crystal & space group & system & method & atomic volume [Å3/atom] \\
\hline
TiMoGe$_2$Si$_2$ & No. 5 & biaxially strained by +1.2% in the (100) plane & GGA-PBEsol & 15 \\